First-principles data

Compound, Case, Method, Remark, Result
the aqueous oxidation of the Si-Ge bond of Si(GeH3)(OH)F-GeH3 (a cluster model of SiGe) by HO2⁻, "3 further explicit waters, etchant at 1 mol/L, multistep oxidation", ωB97M-V/SMD//B3LYP-D4, this method missed its lab check; ωB97M-V's barriers for Ge and SiGe are far above those from measured etch rates, gas-phase electronic part of the Gibbs energy barrier at 25 °C 77.3 kJ/mol; continuum solvation part of the Gibbs energy barrier at 25 °C -23.0 kJ/mol; zero-point part of the Gibbs energy barrier at 25 °C -8.3 kJ/mol; thermal enthalpy part of the Gibbs energy barrier at 25 °C 0.9 kJ/mol; entropic (-TΔS) part of the Gibbs energy barrier at 25 °C -0.8 kJ/mol
the aqueous cleavage of the Si-Ge bond of Si(GeH3)3-GeH3 (a cluster model of SiGe) by HF with H3O⁺, "3 further explicit waters, etchant at 1 mol/L, its parts already together, direct path with no adduct", ωB97M-V/SMD//B3LYP-D4, this method missed its lab check; ωB97M-V's barriers for Ge and SiGe are far above those from measured etch rates, gas-phase electronic part of the Gibbs energy barrier at 25 °C 183.1 kJ/mol; continuum solvation part of the Gibbs energy barrier at 25 °C -100.4 kJ/mol; zero-point part of the Gibbs energy barrier at 25 °C 7.0 kJ/mol; thermal enthalpy part of the Gibbs energy barrier at 25 °C 1.2 kJ/mol; entropic (-TΔS) part of the Gibbs energy barrier at 25 °C 52.5 kJ/mol
"HF2⁻-mediated Si-Si bond rupture of Si(OH)3-SiH2BH3⁻ in aqueous solution, a cluster model of p-type (B-doped) Si", "explicit solvation by 3 further H2O, 1 mol dm⁻³ etchant, by an associative mechanism", ωB97M-V/SMD//B3LYP-D4, this method missed its lab check; continuum solvation is poor at so high a charge, gas-phase electronic part of the Gibbs energy barrier at 25 °C 199.7 kJ/mol; continuum solvation part of the Gibbs energy barrier at 25 °C -147.4 kJ/mol; zero-point part of the Gibbs energy barrier at 25 °C 14.0 kJ/mol; thermal enthalpy part of the Gibbs energy barrier at 25 °C -5.1 kJ/mol; entropic (-TΔS) part of the Gibbs energy barrier at 25 °C 63.7 kJ/mol
"the aqueous cleavage of the Si-C bond of SiF3-CH2NH2 (a cluster model of a low-k film, as made or after a plasma) by F⁻", "3 further explicit waters, etchant at 1 mol/L, associative path", ωB97M-V/SMD//B3LYP-D4, this method missed its lab check, gas-phase electronic part of the Gibbs energy barrier at 25 °C 87.9 kJ/mol; continuum solvation part of the Gibbs energy barrier at 25 °C 32.5 kJ/mol; zero-point part of the Gibbs energy barrier at 25 °C -9.7 kJ/mol; thermal enthalpy part of the Gibbs energy barrier at 25 °C -1.1 kJ/mol; entropic (-TΔS) part of the Gibbs energy barrier at 25 °C 2.9 kJ/mol
aqueous cleavage of the Si-O bond of Si(SiH3)3-OH (a cluster model of silicon) by OH⁻, "explicit solvation by 3 further H2O, 1 mol dm⁻³ etchant, by an associative mechanism", ωB97M-V/SMD//B3LYP-D4, this method missed its lab check, gas-phase electronic part of the Gibbs energy barrier at 25 °C 26.0 kJ/mol; continuum solvation part of the Gibbs energy barrier at 25 °C 11.9 kJ/mol; zero-point part of the Gibbs energy barrier at 25 °C 2.5 kJ/mol; thermal enthalpy part of the Gibbs energy barrier at 25 °C -6.2 kJ/mol; entropic (-TΔS) part of the Gibbs energy barrier at 25 °C 18.2 kJ/mol
the aqueous oxidation of the Si-Ge bond of Si(GeH3)(OH)F-GeH3 (a cluster model of SiGe) by peracetic acid, "3 further explicit waters, etchant at 1 mol/L, multistep oxidation", ωB97M-V/SMD//B3LYP-D4, this method missed its lab check; ωB97M-V's barriers for Ge and SiGe are far above those from measured etch rates, gas-phase electronic part of the Gibbs energy barrier at 25 °C -0.8 kJ/mol; continuum solvation part of the Gibbs energy barrier at 25 °C 2.6 kJ/mol; zero-point part of the Gibbs energy barrier at 25 °C 5.1 kJ/mol; thermal enthalpy part of the Gibbs energy barrier at 25 °C -2.2 kJ/mol; entropic (-TΔS) part of the Gibbs energy barrier at 25 °C 60.9 kJ/mol
"hydrolytic Si-O bond scission of SiF3-OPO(OH)2 (PSG cluster) in water, assisted by H3PO4", "explicit solvation by 3 further H2O, 1 mol dm⁻³ etchant, by an associative mechanism", ωB97M-V/SMD//B3LYP-D4, this method missed its lab check, gas-phase electronic part of the Gibbs energy barrier at 25 °C 30.9 kJ/mol; continuum solvation part of the Gibbs energy barrier at 25 °C 8.8 kJ/mol; zero-point part of the Gibbs energy barrier at 25 °C 2.3 kJ/mol; thermal enthalpy part of the Gibbs energy barrier at 25 °C -3.4 kJ/mol; entropic (-TΔS) part of the Gibbs energy barrier at 25 °C 5.1 kJ/mol
Ge–O bond cleavage in GeH(GeH3)2–OH (germanium cluster model) by H3PO4 in aqueous solution, "explicit solvation by 3 further H2O, 1 mol dm⁻³ etchant, by an associative mechanism", ωB97M-V/SMD//B3LYP-D4, "this method missed its lab check; rough, as its top isn't a saddle", gas-phase electronic part of the Gibbs energy barrier at 25 °C -0.1 kJ/mol; continuum solvation part of the Gibbs energy barrier at 25 °C -7.7 kJ/mol; zero-point part of the Gibbs energy barrier at 25 °C 4.9 kJ/mol; thermal enthalpy part of the Gibbs energy barrier at 25 °C 2.0 kJ/mol
splitting of the silicon model compound Si(OH)3-SiH(SiH3)2 at the Si-Si bond by the F⁻ anion in water, "explicit solvation by 3 further H2O, 1 mol dm⁻³ etchant, by an associative mechanism", ωB97M-V/SMD//B3LYP-D4, this method missed its lab check, gas-phase electronic part of the Gibbs energy barrier at 25 °C -130.7 kJ/mol; continuum solvation part of the Gibbs energy barrier at 25 °C 86.6 kJ/mol; zero-point part of the Gibbs energy barrier at 25 °C 18.4 kJ/mol; thermal enthalpy part of the Gibbs energy barrier at 25 °C -6.0 kJ/mol; entropic (-TΔS) part of the Gibbs energy barrier at 25 °C 69.0 kJ/mol
splitting of the silicon model compound SiF3-SiH2F at the Si-Si bond by the HF2⁻ anion in water, "explicit solvation by 3 further H2O, 1 mol dm⁻³ etchant, by an associative mechanism", ωB97M-V/SMD//B3LYP-D4, this method missed its lab check, gas-phase electronic part of the Gibbs energy barrier at 25 °C 140.7 kJ/mol; continuum solvation part of the Gibbs energy barrier at 25 °C -86.0 kJ/mol; zero-point part of the Gibbs energy barrier at 25 °C -3.0 kJ/mol; thermal enthalpy part of the Gibbs energy barrier at 25 °C -2.7 kJ/mol; entropic (-TΔS) part of the Gibbs energy barrier at 25 °C 6.0 kJ/mol
aqueous cleavage of the B-O bond of BF2-OSi(OH)3 (a cluster model of borosilicate glass) by HO2⁻ (keeping its O-O bond), "explicit solvation by 3 further H2O, 1 mol dm⁻³ etchant, by an associative mechanism", ωB97M-V/SMD//B3LYP-D4, "this method missed its lab check; rough, as its top isn't a saddle", gas-phase electronic part of the Gibbs energy barrier at 25 °C 110.4 kJ/mol; continuum solvation part of the Gibbs energy barrier at 25 °C 13.0 kJ/mol; zero-point part of the Gibbs energy barrier at 25 °C -9.5 kJ/mol; thermal enthalpy part of the Gibbs energy barrier at 25 °C 1.3 kJ/mol; entropic (-TΔS) part of the Gibbs energy barrier at 25 °C -4.4 kJ/mol
the aqueous cleavage of the In-O bond of InCl2(H2O)-OIn(OH)2(H2O) (a cluster model of In2O3) by HF2⁻, "3 further explicit waters, etchant at 1 mol/L, a path on which the metal first binds the new group", ωB97M-V/SMD//B3LYP-D4, "this method missed its lab check; the metal has fewer neighbors than in many solids, so may react far more easily than its film; the metal may hold too few waters; ωB97M-V's barriers on metals are below measured ones; forms with a further bridge, which can be much lower, were left out", gas-phase electronic part of the Gibbs energy barrier at 25 °C 94.3 kJ/mol; continuum solvation part of the Gibbs energy barrier at 25 °C -33.3 kJ/mol; zero-point part of the Gibbs energy barrier at 25 °C -18.1 kJ/mol; thermal enthalpy part of the Gibbs energy barrier at 25 °C -1.6 kJ/mol; entropic (-TΔS) part of the Gibbs energy barrier at 25 °C 2.0 kJ/mol